r²SCAN on HSE06 geometries gives interstitial C next to interstitial C in diamond cubic Si (Fd-3m) (charge -1, spin 1/2, about Cs symmetry, nucleus: Si with 4 Si at 2.31 to 2.36 Å, 3.35 Å from the atom with the most spin, mean of 2 alike) (remark: the isotropic part lacks core polarization) a ²⁹Si isotropic hyperfine coupling constant of -54.9 MHz and an axial spin-dipolar term b of the ²⁹Si A-tensor (A∥ = a_iso + 2b) of -4.18 MHz.
rev-vdW-DF2 with HSE06 band edges gives Sn_S in 2H-WS2 (P63/mmc) (with the pure elements as reservoirs) (remark: not converged with the cell's size; not checked against measurements) an E_form (E_F at midgap) of 3.37 eV and a stable charge state q at midgap E_F of -1 e.
RPBE//r²SCAN+rVV10 gives H2O adsorbed on a full inhibitor layer of pyridine (bound by pyridine → C5H4N* + ½ H2; 4.5 per nm²) on bare TiN(100) (1.78 nm² cell) (remark: r2SCAN+rVV10 missed its lab check on layers' densities and losses) a ΔE_ads for the molecularly adsorbed state (negative = stable) of -0.06 eV.
rev-vdW-DF2 gives CoCp(CO)2 adsorbed on Ru(0001), with a full layer of H in fcc hollows (coverage 0.99 per nm², intact) (remark: not checked against measurements) an energy of adsorption, negative when adsorption is favorable of -0.53 eV.